Computed values

At the r2SCAN level, the Fe-for-In substitution in the near-interface region of an a-Al2O3/bixbyite In2O3(001) stack (distance to interface 1: 3.7 Å, bixbyite In2O3 side) (remark: one site in one model; shallow levels aren't counted) shows a stable charge with the Fermi level at the VBM of bixbyite In2O3 of 1 e and a stable charge with the Fermi level at the CBM of bixbyite In2O3 of 0.00 e.